Computed values

We ran SCAN on trigonal GaIn₂BN₄ (P3m1) and found that its directionally averaged hole effective mass (harmonic mean) is 0.332 m_0. We ran rSCAN on orthorhombic Sr₂ZrHfO₆ (Pmm2) (on the lattice of Sr2ZrTiO6) (remark: doubtful) and found that its directionally averaged hole effective mass (harmonic mean) is 1.310 m_0. We ran mBJ on rhombohedral Cs₂LiInCl₆ (R3̄m) and found that its directionally averaged hole effective mass (harmonic mean) is 2.215 m_0. When Ag2HgGeS4 (I-4) is calculated with PBE+D3(BJ) (remark: doubtful), the directionally averaged hole effective mass (harmonic mean) is 1.229 m_0. When monoclinic In₆TeSe₂S₃ (Cm) (-1.2% uniaxial strain along [100]) is calculated with r2SCAN+D3(BJ), the directionally averaged hole effective mass (harmonic mean) is 0.245 m_0. When GaAl3O6 (Cm) (-2% biaxial strain in the (100) plane) is calculated with GGA-PBE, the directionally averaged hole effective mass (harmonic mean) is 3.735 m_0, the strain energy is 7.570 meV per atom and the direction-averaged in-plane stress σip (positive for tension) is -6.023 GPa. We ran LAK on monoclinic Mg₃Zn₅S₈ (Pm) and found that its directionally averaged hole effective mass (harmonic mean) is 0.626 m_0. When 3C-silicon carbide (F4̄3m) is calculated with WC, the directionally averaged hole effective mass (harmonic mean) is 0.501 m_0. Experiment gives SiC (F-43m) a hole mass of 0.45 m_e (3C). We ran GGA-PBE on Li2CaSi2O6 (R-3) and found that its directionally averaged hole effective mass (harmonic mean) is 3.768 m_0. We ran GGA-PBE on monoclinic W₃MoSe₇Te (Cm) (+3.38% shear strain between [001] and [010]) and found that its directionally averaged hole effective mass (harmonic mean) is 0.953 m_0. When orthorhombic InB₇N₈ (Amm2) is calculated with rev-vdW-DF2 (remark: doubtful), the directionally averaged hole effective mass (harmonic mean) is 1.046 m_0. When orthorhombic Ba₂ZrTiO₆ (Amm2) (+3% biaxial strain in the (001) plane) is calculated with GLLB-SC (remark: doubtful), the directionally averaged hole effective mass (harmonic mean) is 1.640 m_0. We ran DFT-LDA on cubic lead(II) fluoride (PbF₂) (Fm3̄m) (remark: doubtful) and found that its directionally averaged hole effective mass (harmonic mean) is 4.758 m_0. When orthorhombic AlIn₃Sb₂P₂ (Cmm2) (at 3 GPa) is calculated with GGA-PBEsol (remark: doubtful: the gap is so narrow that the bands may be inverted), the directionally averaged hole effective mass (harmonic mean) is 0.128 m_0. We ran GGA-PBEsol on trigonal Zn₃S₂Te (P3m1) (remark: doubtful: the gap is so narrow that the bands may be inverted) and found that its directionally averaged hole effective mass (harmonic mean) is 0.213 m_0. When tetragonal hafnium titanate (HfTiO₄) (P4/nbm) (-2.4% biaxial strain in the (001) plane, other dimensions held) is calculated with GGA-PBEsol (remark: doubtful), the directionally averaged hole effective mass (harmonic mean) is 2.342 m_0 and the strain energy is 21.70 meV per atom.